DFT results

At the PBEsol, with HSE06's band energies level, Hf2CO2 in P-3m1 (carriers: both) shows a hole transport relaxation time τ_h of 30 fs, a thermopower magnitude at a hole density of 10¹⁸ cm⁻³ from the same model of 520 uV/K, a percentage of hole resistivity due to acoustic phonon scattering (rounded to the nearest 5%) of 15 %, a m*_DOS,h (HSE06 bands) of 2.03 mₑ and an ambipolar carrier mobility of 128 cm²/(V s).
According to PBEsol, with HSE06's band energies, SrTi₂O₅ in Cmcm has a hole transport relaxation time τ_h of 9 fs, a mobility of holes along the most favourable axis, computed using full matrix elements of 32 cm²/(V s), a thermopower magnitude at a hole density of 10¹⁸ cm⁻³ from the same model of 580 uV/K, a m*_DOS,h (HSE06 bands) of 3.69 mₑ and a weighted hole mobility μ(m*_DOS/m_e)^(3/2) of 94 cm²/(V s).
According to PBEsol, with HSE06's band energies, SrZn2O3 in Immm has a hole transport relaxation time τ_h of 9 fs, a mobility of holes along the most favourable axis, computed using full matrix elements of 31 cm²/(V s), a thermopower magnitude at a hole density of 10¹⁸ cm⁻³ from the same model of 600 uV/K, a m*_DOS,h (HSE06 bands) of 3.23 mₑ and a weighted hole mobility μ(m*_DOS/m_e)^(3/2) of 80 cm²/(V s).
According to PBEsol, with HSE06's band energies, beta-AgI in P6₃mc has a hole transport relaxation time τ_h of 18 fs, a c-axis hole mobility (tetragonal, trigonal or hexagonal crystal) of 30 cm²/(V s), a mobility of holes along the most favourable axis, computed using full matrix elements of 41 cm²/(V s), a thermopower magnitude at a hole density of 10¹⁸ cm⁻³ from the same model of 500 uV/K, a m*_DOS,h (HSE06 bands) of 0.83 mₑ and an electron mobility perpendicular to the c axis in a tetragonal, trigonal or hexagonal crystal of 210 cm²/(V s).